r2SCAN gives Pt3Si4 in C2/m a net magnetic moment μ of 0.00 Bohr magnetons per atom. r2SCAN gives AuTi₆Zn in No. 200 a net magnetic moment μ of 0.00 Bohr magnetons per atom. r2SCAN predicts that As₃Sc₄ in No. 220 has a net magnetic moment μ of 0.37 Bohr magnetons per atom. r2SCAN predicts that MgZr2O5 in Cmcm has a net magnetic moment μ of 0.00 Bohr magnetons per atom.